Calculated properties

amorphous HfO2 with 6.7 OH/nm², reaction O-H* + MoCl5 → O-MoCl4* + HCl at a full inhibitor layer of aniline (bound by aniline + OH* → C6H6N* + H2O; 4.2 per nm²), 1.19 nm² cell, gas at 10 Pa | transition-state theory on r2SCAN+rVV10 (remark: not checked against measurements; one patch of a glass that a learned potential made; the adsorbed precursor is ionized, so this holds only at about one per cell; with estimated vibrations) | log10 of the net rate per site in s⁻¹, ignoring competing reactions (250 °C) -18.0 | log10 of the net rate per site in s⁻¹, ignoring competing reactions (400 °C) -14.5 | log10 of the net rate per site in s⁻¹, ignoring competing reactions (550 °C) -12.2
amorphous Al2O3 with 7.2 OH per nm², reaction MoF6 → MoF5* + F* at a full inhibitor layer of butylphosphonic acid (bound by BuPO3H2 + OH* → PC4H10O3* + H2O; 5.4 per nm²), less one molecule per cell,, 1.11 nm² cell, gas at 10 Pa | transition-state theory on optB88-vdW//r2SCAN+rVV10 (remark: not checked against measurements; a higher saddle may lie on the way; an unconfirmed saddle; one patch of a glass that a learned potential made; the product can fall back, so it assumes a further step that takes 1 s; the reference layer relaxed to a lower form; the slab has a lower form; with estimated vibrations) | log10 of the net rate per site in s⁻¹, ignoring competing reactions (250 °C) -4.8 | log10 of the net rate per site in s⁻¹, ignoring competing reactions (400 °C) -4.7 | log10 of the net rate per site in s⁻¹, ignoring competing reactions (550 °C) -6.1
amorphous SiO2 with 4.1 OH/nm², reaction O-[C3H9Si]* + AlMe2(OiPr) → O-AlMe(OiPr)* + [C3H9Si]Me (AlMe2(OiPr) = isopropoxodimethylaluminium) at a full inhibitor layer of (dimethylamino)trimethylsilane (bound by SiMe3(NMe2) + H* → SiC3H9* + C2H7N; 2.8 per nm²), less one molecule per cell,, 1.45 nm² cell, gas at 10 Pa | transition-state theory on r2SCAN+rVV10 (remark: not checked against measurements; one patch of a glass that a learned potential made; the slab has a lower form; with estimated vibrations) | log10 of the net rate per site in s⁻¹, ignoring competing reactions (150 °C) -9.4 | log10 of the net rate per site in s⁻¹, ignoring competing reactions (250 °C) -8.2 | log10 of the net rate per site in s⁻¹, ignoring competing reactions (350 °C) -7.3
clean ruthenium (0001) surface, reaction [C2H5O]* + MoO2Cl2 → Cl* + [C2H5O]MoO2Cl at a full inhibitor layer of ethanol (bound by EtOH → C2H5O* + ½ H2; 5.7 per nm²), 1.57 nm² cell, gas at 10 Pa | transition-state theory on optB88-vdW//r2SCAN+rVV10 (remark: not checked against measurements; a higher saddle may lie on the way; a lower path may exist; from a constrained structure, not a true saddle; the adsorbed precursor is ionized, so this holds only at about one per cell; the top may be a constrained point on the way into the layer; with estimated vibrations) | log10 of the net rate per site in s⁻¹, ignoring competing reactions (250 °C) 0.5 | log10 of the net rate per site in s⁻¹, ignoring competing reactions (400 °C) 0.3 | log10 of the net rate per site in s⁻¹, ignoring competing reactions (550 °C) 0.2